First-principles data

Crystal  Space group  Case  Method  Remark  Result
Zr2GeAs3  P-4m2, no. 115  -  r2SCAN  -  D_calc 6.970 g/cc; ⟨d_NN⟩ 2.738 angstrom; lattice parameter along the a axis 3.716 angstrom; lattice constant c 8.277 angstrom; ⟨d_NN⟩ (Zr site, 9-fold coordination) 2.849 angstrom
ZrMoWO8  Cm, no. 8  -0.75% uniaxial strain along [010]  evGW0@PBEsol  -  calculated band gap E_g 4.98 eV
Co4Au  I4/m, no. 87  spins alternating (001) planes  HSE06  -  density of states within about 0.4 eV of the Fermi energy 0.354 states/eV per atom; maximum spin magnetic moment on a single atom 1.839 μ_B
NbAg3Zn2  P4/mmm, no. 123  -  r2SCAN  -  D_calc 9.384 g/cc; ⟨d_NN⟩ 2.776 angstrom; lattice parameter along the a axis 2.830 angstrom; lattice constant c 12.09 angstrom; ⟨d_NN⟩ (Ag site, 12-fold coordination) 2.838 angstrom
V4Pd  Fmmm, no. 69  -  r2SCAN  -  lattice parameter along the a axis 3.100 angstrom; unit cell dimension b 4.280 angstrom; lattice constant c 20.45 angstrom; D_calc 7.595 g/cc; ⟨d_NN⟩ 2.523 angstrom; shortest bond length from V to its first coordination sphere 2.494 angstrom
NaPbTiBiO6  F-43m  -  HSE06  -  enthalpy of formation -1.68 eV per atom
HCl3  P21/m, no. 11  -  ωB97X  -  calculated direct gap E_g,dir 8.847 eV; median optical transition energy 17.52 eV
In6GaAs6Sb  R3m  +3.6% biaxial strain in the (0001) plane  PET-OMat-S (machine-learned potential)  -  average volume per atom 31.4 Å³/atom
ScAgHfSe4  Imma, no. 74  -  PBEsol  doubtful: the gap is so narrow that the bands may be crossed or inverted  calculated band gap E_g 0.11 eV
2H-SrNiO3  -  +0.8% biaxial strain in the (11-20) plane  DD-RSH-CAM  -  calculated band gap E_g 4.19 eV
MoGa12  Im-3, no. 204  -  LDA  -  calculated band gap E_g 0.00 eV
CsNaBi2Ti4O12  Amm2, no. 38  -  r2SCAN  -  average volume per atom 13.9 Å³/atom